Simulation summary

When BeAl2SiO6 (I41/amd, no. 141) (temperature: 300) is calculated with DFT (r2SCAN), the lattice thermal conductivity along the most conductive direction at room temperature (BTE, r2SCAN) is 44.22 W/(m K), the isotopically pure average lattice thermal conductivity at room temperature (r2SCAN, BTE) is 38.10 W/(m K), the four-phonon scattering rate of heat-carrying phonons normalized to their total rate at room temperature (Boltzmann equation, r2SCAN functional) is 1.7 %, the MFP below which phonons contribute 50% of κ_lat at room temperature (r²SCAN, BTE) is 90.0 nm, the r2SCAN-BTE κ_l ∥ a at room temperature is 44.22 W/(m K) and the b-axis κ_l at room temperature obtained by solving the BTE with the r²SCAN functional is 44.22 W/(m K).
We ran r2SCAN+rVV10 on a (112) slab of Bi2O2Te (bismuth oxytelluride) (I4/mmm, no. 139) and found that its E_surf is 0.60 J/m^2.
When Cu4Zn5CoS10 (R3m, no. 160) is calculated with DFT (r2SCAN), the average volume per atom is 18.5 Å³/atom.
When Cs2MgCd2Te4 (Pnma, no. 62) is calculated with hybrid DFT (HSE06), the theoretical minimum direct band gap is 2.70 eV.